DFT results

triclinic BaLa2Th(BO3)4 [P-1, No. 2], (001) facet by DFT-r2SCAN => surface energy γ 0.76 J m⁻²
rhombohedral Ca3Sc4O8 [R-3m, No. 166], (01-12) facet by DFT-r2SCAN => surface energy γ 0.90 J m⁻²
cubic V6IrSi [F4_132, No. 210], (331) facet by DFT-r2SCAN => surface energy γ 3.14 J m⁻²
Sc4BeB3O2 [P-6m2], (11-28) surface by DFT-r2SCAN => surface energy γ 1.88 J m⁻²
cubic CuAuBe2 [Fm-3m, No. 225], (111) facet by DFT-r2SCAN => surface energy γ 1.58 J m⁻²
orthorhombic GaSi4As [P2_12_12_1, No. 19], (112) facet by DFT-r2SCAN (remark: may be polar) => surface energy γ 1.12 J m⁻²
monoclinic ordered CdSb0.75As0.25 [P2_1, No. 4], (001) facet by r²SCAN+rVV10 => surface energy γ 0.49 J m⁻²
tetragonal Hf2Sb3 [P4/nmm, No. 129], (111) facet by r²SCAN+rVV10 => surface energy γ 0.79 J m⁻²
GaAlGeSiAs2 [P63mc], (11-21) surface by r²SCAN+rVV10 (remark: may be polar) => surface energy γ 1.16 J m⁻²
cubic Cs2Ge2Te5 [P2_13, No. 198], (111) facet by r²SCAN+rVV10 => surface energy γ 0.18 J m⁻²
Ta7Mo2Ga3 [P42/mmc], (210) surface by DFT-r2SCAN => surface energy γ 2.33 J m⁻²
orthorhombic K4AuO [Cmcm, No. 63], (061) facet by r²SCAN+rVV10 (remark: perhaps lowered by a distortion) => surface energy γ 0.23 J m⁻²
rhombohedral ZnGaBO4 [R3, No. 146], (13-41) facet by DFT-r2SCAN => surface energy γ 1.11 J m⁻²
monoclinic Sr6La2Al4O15 [C2, No. 5], (001) facet by DFT-r2SCAN => surface energy γ 0.95 J m⁻²
Y4GaS3 [I4/mmm], (100) surface by DFT-r2SCAN => surface energy γ 0.76 J m⁻²
CuSbTe2 [P3m1], (0001) surface by DFT-r2SCAN => surface energy γ 0.16 J m⁻²
orthorhombic Mn3Al4Ge2 [Fdd2, No. 43], (313) facet by DFT-r2SCAN => surface energy γ 1.13 J m⁻²
CaGa3N3 [R3m], (01-15) surface by DFT-r2SCAN (remark: may be polar) => surface energy γ 1.28 J m⁻²
hexagonal HfTe [P-6m2, No. 187], (11-20) facet by DFT-PBEsol => surface energy γ 1.28 J m⁻²
CaMnO3 [Pnma], (100) surface by r²SCAN+U => surface energy γ 1.39 J m⁻²
beta-BiI [C2/m], (001) surface by r²SCAN+rVV10 => surface energy γ 0.13 J m⁻²
WZ aluminum arsenide, (11-20) facet by r²SCAN+rVV10 => surface energy γ 0.90 J m⁻²
tetragonal Ga4Si3O12 [I-42d, No. 122], (103) facet by DFT-r2SCAN => surface energy γ 1.17 J m⁻²
cubic Mg9Ag6Sb8 [F-43m, No. 216], (331) facet by DFT-r2SCAN => surface energy γ 0.45 J m⁻²
orthorhombic RuAsP [Pmn2_1, No. 31], (001) facet by DFT-r2SCAN => surface energy γ 1.57 J m⁻²
tetragonal V3MoN4 [P-4m2, No. 115], (201) facet by DFT-r2SCAN => surface energy γ 1.64 J m⁻²
rhombohedral SrHg3Ti4O12 [R-3, No. 148], (2-1-13) facet by DFT-r2SCAN (remark: may be polar) => surface energy γ 1.21 J m⁻²
CdHfN2 [I-42d], (102) surface by r²SCAN+rVV10 => surface energy γ 2.02 J m⁻²
tetragonal ordered Hg0.75Cd0.25O [I-42m, No. 121], (114) facet by DFT-r2SCAN => surface energy γ 0.41 J m⁻²
tetragonal HfZn2Al [P4/mmm, No. 123], (211) facet by DFT-PBEsol => surface energy γ 2.04 J m⁻²
monoclinic KNaSb2Se4 [P2/c, No. 13], (010) facet by r²SCAN+rVV10 => surface energy γ 0.27 J m⁻²
orthorhombic Ru2InGa4Al [Pnnm, No. 58], (010) facet by DFT-r2SCAN => surface energy γ 1.40 J m⁻²